DFT results

Formula & Symmetry & Method & Remark & Result \\
\hline
Ag1 N2 P1 & I$\bar{4}$2d & DFT (LDA) & - & static ε$_r$ 11.2 \\
NaAlAsH & P63mc & PBEsol+D3(BJ)-ATM & without LO-TO splitting & highest-frequency Γ mode without LO–TO splitting 1638 cm^-1 \\
Cr1 H5 K2 & P4/mmm & HISS & not the ground state & polycrystalline shear wave velocity 2.940 km s⁻¹; Debye temperature from elastic constants 384.3 K \\
Ca1 Pt2 Y1 & P4/mmm & HSEsol+SOC & - & theoretical VBM–CBM gap 0.00 eV \\
ordered Sn$_{0.5}$Ge$_{0.25}$Si$_{0.25}$O$_2$ & C2/m & SevenNet-0+D3(BJ) (machine-learned potential) & - & volume per atom 10.5 Å³/atom \\
Al1 Cu1 Se4 Zn2 & I$\bar{4}$2m & DFT-PBEsol & doubtful & average ε$_∞$ 7.963; mean phonon thermal conductivity κ$_{ph}$ at a temperature of 300 K 9.884 W/(m K); phonon thermal conductivity κ$_{ph}$ in the plane normal to c at room temperature 9.829 W/(m K); κ$_L$ along the c axis at room temperature 9.996 W/(m K); directionally averaged lattice thermal conductivity at room temperature without isotope scattering 10.14 W/(m K); mean long-wavelength refractive index 2.822 \\
Ag1 Mg1 Pd1 Zn1 & F$\bar{4}$3m & r2SCAN-L & - & E$_f$ -0.36 eV per atom \\
ordered Mg$_{0.5}$Cd$_{0.5}$Se$_{0.25}$S$_{0.75}$ & P1 & DFT-r2SCAN & - & average electron effective mass 0.21 m0 \\